DFT results

(110) spinel ZnGa2O4 surface, terminated by half a plane of O, with half a plane of Ga, half a plane of O and ZnGaO2 beneath, from the bulk band edges / r2SCAN / conduction band minimum below the vacuum level 4.51 eV
(0001) trigonal YF3 surface (#165), terminated by 3 F, with F beneath, from the bulk band edges / HSE06 / ionization potential (IP) 10.56 eV
Cu2CdGeSe2S2 (C2), S on Se's site, in the growth that favours it most / r²SCAN with HSE06 band edges / E_form at the VBM (q = 0) 0.05 eV
bulk 2H-MoS2, palladium hopping between interstitial positions, net charge 0 / r2SCAN (remark: this method missed its lab check) / hopping barrier within the (0 0 1) plane 0.59 eV
Ba3V1.5Nb0.5O8 (#166), random solid solution / r2SCAN / average nearest-neighbor distance d(V–O) 1.71 angstrom / average nearest-neighbor distance d(Nb–O) 1.84 angstrom
baddeleyite (ZrO2), scandium–calcium defect pair (Sc(Zr)–Ca(Zr)) / HSE06 / E_bind for Ca(Zr)′′ + Sc(Zr)′ ⇌ (Ca(Zr)-Sc(Zr))′′′ (positive means attraction) -0.29 eV
(103) tetragonal BaZnBi2 surface (#139), Bi-terminated, with Ba beneath / r²SCAN+rVV10 / work function Φ 3.57 eV
(010) triclinic Ag2CdZn3Ga2S8 surface (#1), Zn2S-terminated, with S beneath and, on the other side, CdZnS2-terminated, with GaS beneath / r2SCAN / mean surface excess energy per unit area 0.42 J/m^2 / filled surface-state level above E_v 0.29 eV / average of the principal surface stresses (mean of both faces, tension positive) 0.2 N/m